formula & symmetry & method & remark & energy difference ΔE with respect to the P4/mmm ordered configuration [meV atom⁻¹] \\
\hline
Cl$_{3}$HRb$_{4}$ & Imma & DFT-PBE & doubtful: it includes the strain energy of another functional's geometry & -1.526 \\
CoNi$_{3}$Si$_{8}$ & Imma & SevenNet-l3i5 (machine-learned potential) & - & 2.467 \\